First-principles data

formula  space group  method  remark  energy of mixing from CaSn2Bi2 and CaSn2Sb2 in the Cmcm structure [meV/atom]
calcium tin bismuth antimonide CaSn2BiSb  #11  BEEF-vdW  doubtful: it includes the strain energy of another functional's geometry  -3.665
Ca4Sn8Bi5Sb3  Cm  DFT-PBEsol  -  -2.258